Task: estimate the rev-vdW-DF2 result for the elementary step CH3O* + * → CH3* + O* on Ru(10-15) (remark: not checked against measurements).
Answer: reaction energy with each species adsorbed separately -0.92 eV